First-principles data

At the DFT (PBEsol) level, CaRh2GaSi [I4mm] (at 5 GPa) shows an electronic density of states near the Fermi level (within about 0.2 eV) of 0.406 states/eV per atom. According to DFT (PBEsol), Ti₄B₃C [Cm, monoclinic] has a K_0 of 233 GPa. According to r2SCAN meta-GGA, Mg2CdZn2O5 [I-4m2] has a volume of 12.6 A^3/atom. According to r2SCAN meta-GGA, Ga3Al2Bi5 [I-4m2] has a unit-cell parameter a of 4.505 angstrom, a c lattice constant of 31.70 angstrom, a crystal density of 6.751 g/cm³ and an avg. NN distance r_NN of 2.753 angstrom. According to MACE-MPA-0 (machine-learned potential), Al2Hf2O7 [C2/m] (remark: without LO-TO splitting) has a maximum zone-center phonon frequency (no LO-TO splitting) of 881 cm-1. According to PET-MAD-S 1.6 (machine-learned potential), CsNa2As [R-3m] has a K_0 of 14 GPa. At the DFT (PBEsol) level, Ba3GeS3O2 [Cmm2] (remark: doubtful: the cell and its end members may not have kept one structure) shows an excess enthalpy over a mechanical mixture of P4̄3m Ba₃GeO₅ and P4̄3m Ba₃GeS₅ of 8.846 meV per atom. At the RPA@r2SCAN level, Ta4Ti3 [P6/mmm] shows a heat of formation of 0.18 eV per atom. At the HSE06 hybrid DFT level, Co2Si [Fm-3m] (remark: doubtful) shows a net magnetization of 0.43 Bohr magnetons per atom. At the HSE06 hybrid DFT level, Cu₂ZrP₂ [P3̄m1, trigonal] (+4.5% uniaxial deformation along [0001]) shows a volume of 15.9 A^3/atom. At the MGGAC level, ordered In₀.₅Al₀.₅P₀.₅Sb₀.₅ [Pmm2, orthorhombic] (fixed InGaPSb cell) shows a computed energy band gap of 1.21 eV. According to r2SCAN meta-GGA, CsLiAuBi [Ama2] has a crystal density of 6.221 g/cm³, an avg. NN distance r_NN of 2.976 angstrom, a unit-cell parameter a of 5.841 angstrom, a b-axis length of 7.505 angstrom, a c lattice constant of 13.29 angstrom and an avg. NN distance at the Li site (2 neighbors) of 2.793 angstrom. According to DFT-LDA, PbSi3C3Sn [Pm] (+2% biaxial strain in the (001) plane) has an electronic density of states near the Fermi level (within about 0.2 eV) of 0.267 states/eV per atom, an elastic strain energy of 7.533 meV per atom and a direction-averaged in-plane stress σ_ip (positive for tension) of 4.286 GPa. At the optB88-vdW level, CrTiWN3 [P3m1] shows a heat of formation of -0.96 eV per atom. According to HSE06 hybrid DFT, NaAg3SiSe4 [P-43m] has a computed energy band gap of 1.59 eV. According to HSE06 hybrid DFT, CoNi3Mn2 [P2/m] (on the lattice of CoNi3Al2) has a computed energy band gap of 0.00 eV. According to r2SCAN meta-GGA, Sn₃Ge₂Pb₇ [Cm, monoclinic] has an electronic density of states near the Fermi level (within about 0.4 eV) of 0.216 states/eV per atom. At the DFT (PBEsol) level, CdHg3Zn4S8 [P3m1] shows a conduction-band effective mass of 0.07 m0. At the DFT (PBEsol) level, ordered Ga₀.₅Al₀.₅N [R3m, rhombohedral] (biaxially strained by +1% in the (0001) plane) shows a volume of 11.1 A^3/atom. At the HSE06 hybrid DFT level, LaYGa₂ [P4/mmm, tetragonal] shows a K_0 of 62 GPa. According to MS-B86bl, CaNi₂As₂ [I4/mmm, tetragonal] (remark: doubtful: it includes the strain energy of another functional's geometry) has a heat of formation of -0.67 eV per atom. At the PET-OMat-S (machine-learned potential) level, Ta₂ZrSi₆ [C222, orthorhombic] shows a heat of formation of -0.48 eV per atom. At the PET-OMat-S (machine-learned potential) level, La2PtPdP2 [P-6m2] (+2% biaxial strain in the (0001) plane, other dimensions held) shows a lowest optical phonon frequency at Γ (imaginary shown as negative) of 66.09 cm-1. At the PBEsol+SOC level, CaAgN [P4₂/mmc, tetragonal] shows a computed minimum direct band gap of 0.268 eV.